formula; space group; case; functional; substitution energy [eV]
NaAg2AlF6; R-3; Sr substituting for Na, 1 in 4; r2SCAN+SOC; -1.43